DFT results

compound & symmetry & functional & remark & formation enthalpy [eV/atom] \\
\hline
NbSiGeC & R3m & LAK & doubtful: it includes the strain energy of another functional's geometry & 0.32 \\
RbNaPb2Br6 & P4/mmm & DFT-LDA & - & -1.31 \\
ordered CdS0.8Se0.2 & R3m & DFT (PBE) & - & -0.63 \\
NiAs-type platinum monobismuthide & - & DFT-LDA & doubtful: it includes the strain energy of another functional's geometry & -0.24 \\